Simulation summary

With r2SCAN+rVV10 shifted to the HSE06 gap, we obtain for C14H12CuN6O2S2 [P-1] a refractive index n at 24° from [010] (λ = 589 nm) of 1.56, a refractive index at 589 nm in a direction 32° from the a axis of 1.83 and an index of refraction at 589 nm for light polarized 23° from the c-axis of 2.05.

With r²SCAN, we obtain for YbPd2As2 [I4/mmm] a N(E_F) of 0.48 per eV per atom.